Computed values

LaBiFe2O6 (space group R32)
functional: PBEsol+SOC
remark: doubtful: it includes the strain energy of another functional's geometry
energy relative to the composition-weighted average of LaFeO3 and BiFeO3 in their R-3c forms: -1.805 meV atom⁻¹